Simulation summary

* NH$_4$⁺-assisted cleavage by F⁻ of the Si–O bond in a Si(OSiH$_3$)$_2$(OH)-OSiH$_3$ cluster representing SiO$_2$ in water, associative reaction path, 1 M etchant as a preformed complex, 3 added explicit waters: ωB97M-V/C-PCM//B3LYP-D4 (remark: this method missed its lab check; the change with temperature is unreliable) log10 of the Eyring rate per bond in s⁻¹ (80 °C, 1 mol/L of preassociated etchant) 0.9
* SiF$_3$CH$_3$ on the Ru/Si-terminated CsCl-type RuSi(110) surface: detailed balance with unit sticking on optB88-vdW//rev-vdW-DF2 (remark: the same calculation in rev-vdW-DF2 missed its lab check on binding energies) log10 of the desorption rate constant in s⁻¹ (200 °C) 12.0, log10 of the desorption rate constant in s⁻¹ (300 °C) 12.5, log10 of the desorption rate constant in s⁻¹ (400 °C) 12.8
* dehydrated a-SiO$_2$ surface carrying free OH groups (1.4 per nm²) alongside strained, exposed Si atoms, surface Si atom (bonded to 3 O, and to N of the adsorbate; 1.4 Å below the adsorbate-free surface's top heavy atom) beside reacted Ta(NMe2)5 (split into C8H24N4Ta (on O) and C2H6N (on Si)), adsorption density 0.69 nm⁻²: PBEsol ΔSCF on r2SCAN+rVV10 geometries (remark: its lab check passed, but had no case like this; one small patch, and a learned potential made the glass; the surface is metastable, as it has a lower form; other products may be lower) core-level Si 2p3/2 binding energy (from the vacuum level of the adsorbate-free surface, calibrated to one measured line) 108.07 eV, core-level Si 2p3/2 binding-energy shift (relative to the substrate's own line) -0.50 eV
* single Mo adatom on Cu(100) with 0.25 ML Ti substituted into the top layer: transition-state theory on RPBE (remark: not checked against measurements; the adatom is metastable, as it's lower once it enters or rearranges the surface; the added element's arrangement is assumed; the prefactor is assumed, and may be tenfold off) rate per path of hopping in the easiest direction (25 °C) 400 s⁻¹, rate per path of hopping in the easiest direction (100 °C) 56000 s⁻¹, rate per path of hopping in the easiest direction (250 °C) 1.7e+07 s⁻¹, rate per path of hopping in the easiest direction (400 °C) 4.3e+08 s⁻¹
* InGaZnO$_4$ with an amorphous structure, O atom (bonded to 2 In, 1 Ga and 1 Zn; 3.20 Å from the defect) at an O vacancy (charge 0; the missing O was bonded to 1 In, 1 Ga and 2 Zn; nearest metals Ga at 1.5 Å, Zn at 1.7 Å, In at 2.3 Å, Zn at 2.6 Å and Zn at 3.3 Å): HSE06 on r2SCAN geometries (remark: such values missed their lab check; a learned potential made the glass; the sign means little, as η is near 1) quadrupole coupling C_Q of ¹⁷O 1.42 MHz
* amorphous 1:3:2 indium-gallium-zinc oxide, O atom (bonded to 2 Ga and 1 Zn; 2.72 Å from the defect) at interstitial H (charge +1; as a hydroxyl; nearest metals Zn at 2.5 Å, In at 2.7 Å, Zn at 2.8 Å, Ga at 3.0 Å and Zn at 3.0 Å): HSE06 on r2SCAN geometries (remark: such values missed their lab check; a learned potential made the glass) quadrupole coupling C_Q of ¹⁷O 5.53 MHz
* clean Al(111), surface Al atom (bonded to 5 Al, and to Cl and Mo of the adsorbate; 1.4 Å above the adsorbate-free surface's top heavy atom; one of 3 alike) beside the adsorbed product of the step MoCl4* → MoCl3* + Cl* (earlier: MoCl5 dissociates at its bond to Cl), adsorption density 0.91 nm⁻²: r2SCAN on r2SCAN+rVV10 geometries (remark: the product may have lower forms) Bader charge of Al (ground state) 1.00 e, Bader charge of Al (with the core hole, counting its charge) -0.35 e, range of the initial-state Al 2p3/2 shifts over the like atoms (highest less lowest) 0.15 eV
* the gas-phase dissociation WCl5(NHMe2) → WCl4(NHMe2) + Cl: B2GP-PLYP-D3(BJ)//ωB97X-D3(BJ) (remark: not checked against measurements) bond dissociation energy at 0 K 2.84 eV
* Pt(111) with 0.9 O per nm² on its terrace, etch step *PtO + *O → PtO2(g) (the Pt is an adatom, and takes O from the terrace), 1.07 nm² cell: RPBE//r2SCAN+rVV10 (remark: not checked against measurements; its electronic state is in doubt) activation barrier 0.65 eV, reverse barrier (from the adsorbed products) 0.35 eV, overall barrier (largest rise from any state to a later one, desorption included) 1.27 eV
* asymmetric 71° grain boundary (0 -1 1)/(2 -3 1) in δ-Ni2Si: DFT (r2SCAN) (remark: not checked against measurements) grain boundary energy 0.61 J/m²
* m-HfO$_2$ (001) slab in vacuum (P21/c, 6 cation layers), with 1 NH in place of 1 O per face in a 26 Å² surface unit cell: PBEsol on r2SCAN+rVV10 geometries (remark: not checked against measurements; sensitive to the arrangement of H) magnitude of the difference between its faces' vacuum levels 0.00 eV
* gaseous Nb(SH), name: (sulfanyl)niobium: ωB97M-V//ωB97X-D3(BJ) ground-state spin multiplicity 5
* α-tin(II) oxide, Ba dopant on a Sn site: r2SCAN+rVV10 distance from the Ba atom to its nearest neighbour, O (charge 0) 2.59 Å, displacement of the Ba atom from the lattice site (charge 0) 0.34 Å
* Si(100)-2×1 with the dangling bond of every dimer atom saturated by one H, etch step (*Si)2(*SiH)SiBr + HF(g) → (*Si)2SiBrF + *SiH2 (HF breaking the Si-Si dimer bond), 1.18 nm² surface cell: r2SCAN+rVV10 (remark: not checked against measurements) adsorption energy before reaction (negative if bound) -0.36 eV, reaction energy (from the separated reactants to the product) -1.21 eV
* Mo(110) with adsorbed CHCHCCH: rev-vdW-DF2 shortest bond from adsorbate C to surface Mo 2.16 Å, longest C-H bond length within the adsorbate 1.13 Å, longest C-C bond length within the adsorbate 1.45 Å
* clean Ru(0001), 1-octanethiol adsorbed, 1.57 nm² supercell: rev-vdW-DF2//r2SCAN+rVV10 (remark: this method missed its lab check on desorption; crowded by its periodic images) molecular adsorption energy (negative if bound) -2.24 eV
* Ru self-diffusion along the coincidence interface of Ru(0001) with β-Si3N4(0001), domain-matched at 25:3 surface unit cells, 30° twist, Si$_3$N$_4$ carrying strains of 2.6% and 2.6%: RPBE (remark: the same calculation in r2SCAN missed its lab check; an idealized interface) migration barrier of the Ru vacancy (along [2-1-10]) 1.84 eV, migration barrier of the Ru vacancy (along [01-10]) 1.84 eV
* polar o-phase (Pca21) ZrO$_2$ (001) film with 2 layers of metal ions and vacuum on both sides, polar axis ∥ c, adsorbate-free, P+ and P− faces refer to the as-cut slab: r2SCAN+rVV10 (remark: not checked against measurements; the film left that phase as it relaxed, and what it became depends on the search) mean bond length in cation layer 1 (counted from the polarization's positive face) 2.039 Å, mean bond length in cation layer 2 (counted from the polarization's positive face) 2.039 Å
* TiCl$_4$* dissociation to TiCl$_3$* + Cl* over Ti-precovered (17.6 nm⁻²), Si-terminated C54-TiSi$_2$(111), surface cell area 1.36 nm²: optB88-vdW//rev-vdW-DF2 (remark: the same calculation in rev-vdW-DF2 missed its lab check on clean surfaces' barriers; it may split as it lands; the program warned about an electronic state) activation barrier from the adsorbed reactant 0.16 eV
* formation of 2 chlorine adatoms from adsorbed Cl$_2$ on silicon-terminated IrSi(011) in the b < a < c cell setting: RPBE//rev-vdW-DF2 (remark: no saddle, as the path falls straight to the products; a reactant or product has no intact minimum) energy of the proposed path's top relative to the gas-phase reactant -0.79 eV
* GeSi$_3$ (P$\bar{4}$m2, no. 115), Ag interstitial defect, ordered alloy: hybrid DFT (HSE06) distance from the Ag atom to its nearest neighbour, Si (charge +1) 2.50 Å, distance from the Ag atom to its nearest neighbour, Si (charge 0) 2.48 Å
* polar orthorhombic (Pca21) HfO2 with Al on 6.25% of the cation sites and compensating vacancies on 1.56% of the O sites, clamped to the polar phase's (111) plane at -2% biaxial strain, in its own lowest orientation, one quasi-random Hf30Al2O63 cell: r2SCAN+rVV10 (remark: not checked against measurements; the best-oriented polar phase is strongly distorted) theoretical band gap (counting any defect levels) 4.5 eV
* h-BN monolayer, free-standing, with a 21.8° tilt grain boundary of 5- and 7-membered rings with like-atom B-B bonds, and one Co atom, landing site when arriving from above, periodic 96-atom sheet: HSE06+rVV10 on r2SCAN+rVV10 geometries (remark: the cell has a second, opposite boundary) highest filled level relative to the vacuum (on the atom's side) -4.03 eV, lowest empty level relative to the vacuum (on the atom's side) -2.38 eV
* amorphous 10:1:1 indium-gallium-zinc oxide, O atom (bonded to 4 In; 3.30 Å from the defect) at an O vacancy (charge +2; the missing O was bonded to 3 In; nearest metals In at 1.9 Å, In at 2.2 Å, In at 2.6 Å, In at 3.5 Å and In at 3.7 Å): HSE06 on r2SCAN geometries (remark: such values missed their lab check; a learned potential made the glass; the structure isn't a minimum in HSE06; includes a lasting rearrangement of the glass) quadrupole coupling C_Q of ¹⁷O -1.77 MHz
* the aqueous cleavage of the Ti-N bond of Ti(OOH)(OH)2-NHTi(OH)3 (a cluster model of titanium nitride in peroxide) by HO2⁻ (keeping its O-O bond), 3 further explicit waters, etchant at 1 mol/L, a path on which the metal first binds the new group: B3LYP-D4/C-PCM (remark: this method missed its lab check; the metal has fewer neighbors than in many solids, so may react far more easily than its film; the metal may hold too few waters; ωB97M-V's barriers on metals are below measured ones; forms with a further bridge, which can be much lower, were left out) Gibbs energy rise at 25 °C (between the two points that set ωB97M-V's barrier) 35.7 kJ/mol
* gas-phase reaction Ti2F8 → 2 TiF4: ωB97M(2)//PBE0-D3(BJ) (remark: not checked against measurements) dissociation enthalpy at 298 K 37.6 kJ/mol
* gas-phase dissociative ionization e⁻ + NMe2 → MeN=CH2⁺ + H + 2 e⁻, parent molecule: dimethylaminyl radical: B2GP-PLYP-D3(BJ)//ωB97X-D3(BJ) (remark: not checked against measurements) thermochemical threshold energy at 0 K 10.39 eV
* the gas-phase dissociative ionization e⁻ + Zr(MeCp)2(OMe) → Zr(MeCp)(OMe)⁺ + MeCp + 2 e⁻: B2GP-PLYP-D3(BJ)//ωB97X-D3(BJ) (remark: not checked against measurements) thermochemical threshold energy at 0 K 10.17 eV
* clean W(110), reaction [C2H3O2]* + AlMe2(OiPr) → Me* + [C2H3O2]AlMe(OiPr)* (AlMe2(OiPr) = isopropoxodimethylaluminium) at a full inhibitor layer of acetic acid (bound by AcOH → C2H3O2* + ½ H2; 7.4 per nm²), less one molecule per cell,, 1.48 nm² slab cell, gas phase at 10 Pa: transition-state theory on optB88-vdW//r2SCAN+rVV10 (remark: not checked against measurements; the product can fall back, so it assumes a further step that takes 1 s; with estimated vibrations) log10 of the net rate per site in s⁻¹, ignoring competing reactions (150 °C) -28.0, log10 of the net rate per site in s⁻¹, ignoring competing reactions (250 °C) -25.7, log10 of the net rate per site in s⁻¹, ignoring competing reactions (350 °C) -24.1
* SnH$_3$(OH)⁻(g) → SnH$_3$(g) + OH⁻(g): ωB97M-V//ωB97X-D3(BJ) (remark: not checked against measurements; the ion is at best metastable) dissociation energy at 0 K 2.03 eV
* Nb + Ru system (two neutral atoms in free space), lowest-energy state found, zero impact parameter, as a function of c.m. collision energy: scalar-relativistic PBE0 (remark: not checked against measurements) distance of closest approach (at 1 eV) 1.609 Å, distance of closest approach (at 3 eV) 1.564 Å, distance of closest approach (at 10 eV) 1.466 Å, distance of closest approach (at 30 eV) 1.317 Å, distance of closest approach (at 100 eV) 1.106 Å, distance of closest approach (at 300 eV) 0.902 Å
* wurtzite gallium mononitride (P6$_3$mc, no. 186), Pt dopant on a Ga site, charge 0, spin 3/2, about C3v symmetry, nucleus: Pt with 4 N at 2.09 to 2.10 Å, part of the defect and with the most spin: DD-PBE0 on HSE06 geometries net spin on the atom (in its Voronoi cell) 1.528 electrons